DFT results

AM05 run on tetragonal ordered Ba0.25Sr0.5Ca0.25O [P4/mmm, tetragonal] (remark: doubtful: it includes the strain energy of another functional's geometry) finished: ΔH_mix relative to BaSr3O4 (Pm-3m) and BaCa3O4 (Pm-3m) = 14.45 meV per atom